DFT results

When Cl7FGe2Sn (Cm) is calculated with hybrid DFT (HSE06) (remark: doubtful: it includes the strain energy of another functional's geometry), the formation energy referenced to the C2/m phases of Ge2SnF8 and Ge2SnCl8 is 10.47 meV per atom.